DFT results

With r²SCAN, we obtain for Al₂La₂NiY₄ [Immm] a net magnetization of 0.0 μB/atom.

With r²SCAN, we obtain for AgCsH₂ [I-42d] a net magnetization of 0.0 μB/atom.